PBEsol (partly with r2SCAN force constants) + T-matrix and Boltzmann transport predicts that the S_Ge defect in diamond-cubic germanium (Fd-3m) (1 × 10²⁰ cm⁻³ defects in the +1 charge state, 1 unpaired electron each, excluding scattering by free carriers) (remark: the same calculation in r2SCAN missed its lab check on dopants that give free carriers; leaves out scattering by the defect's spin or reorientation; from a small supercell, whose images affect the defect strongly; the host's gap nearly or wholly closes in this functional; sensitive to a small gap between the defect's levels) has a mean phonon-defect scattering rate from the mass change alone (0.5 THz) of 0.0043 ns⁻¹, a mean phonon-defect scattering rate from the mass change alone (1 THz) of 0.074 ns⁻¹, a mean phonon-defect scattering rate from the mass change alone (1.5 THz) of 0.54 ns⁻¹, a mean phonon-defect scattering rate from the mass change alone (2 THz) of 3.6 ns⁻¹, a mean phonon-defect scattering rate from the mass change alone (3 THz) of 16 ns⁻¹ and a mean phonon-defect scattering rate from the mass change alone (4 THz) of 3.3 ns⁻¹.
PBEsol (partly with r2SCAN force constants) + T-matrix and Boltzmann transport gives Na on C's site in 3C-SiC (F-43m) (charge +3, Na relaxed off the site, no free-carrier scattering, 1e20 defects/cm³) (remark: the same calculation in r2SCAN missed its lab check on dopants that give free carriers; from a small supercell, whose images affect the defect strongly; rough, as a distortion around the defect is nearly unstable) a mean phonon-defect scattering rate from the mass change alone (2 THz) of 0.012 ns⁻¹, a mean phonon-defect scattering rate from the mass change alone (3 THz) of 0.065 ns⁻¹, a mean phonon-defect scattering rate from the mass change alone (4 THz) of 0.23 ns⁻¹, a mean phonon-defect scattering rate from the mass change alone (6 THz) of 1.7 ns⁻¹, a mean phonon-defect scattering rate from the mass change alone (8 THz) of 8.2 ns⁻¹ and a mean phonon-defect scattering rate from the mass change alone (12 THz) of 5.2 ns⁻¹.
r2SCAN + T-matrix and Boltzmann transport predicts that the Mo_Al defect in w-aluminum nitride (charge state +3, free-carrier scattering neglected, defect concentration 1 × 10²⁰ cm⁻³) (remark: this method missed its lab check on dopants that give free carriers) has a mean phonon-defect scattering rate from the mass change alone (2 THz) of 0.95 ns⁻¹, a mean phonon-defect scattering rate from the mass change alone (3 THz) of 7.3 ns⁻¹, a mean phonon-defect scattering rate from the mass change alone (4 THz) of 49 ns⁻¹, a mean phonon-defect scattering rate from the mass change alone (6 THz) of 190 ns⁻¹, a mean phonon-defect scattering rate from the mass change alone (8 THz) of 59 ns⁻¹ and a mean phonon-defect scattering rate from the mass change alone (12 THz) of 64 ns⁻¹.
HSE06 (partly with r2SCAN force constants) + T-matrix and Boltzmann transport predicts that the Hf_Mg defect in magnesium oxide (Fm-3m) (charge state +2, free-carrier scattering neglected, defect concentration 1 × 10²⁰ cm⁻³) (remark: the same calculation in r2SCAN missed its lab check on dopants that give free carriers) has a mean phonon-defect scattering rate from the mass change alone (2 THz) of 8.8 ns⁻¹, a mean phonon-defect scattering rate from the mass change alone (3 THz) of 340 ns⁻¹, a mean phonon-defect scattering rate from the mass change alone (4 THz) of 230 ns⁻¹, a mean phonon-defect scattering rate from the mass change alone (6 THz) of 48 ns⁻¹, a mean phonon-defect scattering rate from the mass change alone (8 THz) of 27 ns⁻¹ and a mean phonon-defect scattering rate from the mass change alone (12 THz) of 22 ns⁻¹.